{"formula": "InGaZnO4 (amorphous, low density, 5.53 g/cm³)", "case": "O atom (bonded to 2 Ga and 1 Zn; to 1 Ga and 3 Zn without the defect; 1.74 Å from the defect) at an O vacancy (charge +2; the missing O was bonded to 1 In, 1 Ga and 1 Zn; nearest metals Ga at 2.0 Å, Zn at 2.1 Å, In at 2.3 Å, Ga at 2.6 Å and Ga at 3.3 Å)", "xc": "LAK on r2SCAN geometries", "remark": "such values missed their lab check; a learned potential made the glass; includes a lasting rearrangement of the glass", "NQCC C_Q for ¹⁷O [MHz]": 4.86}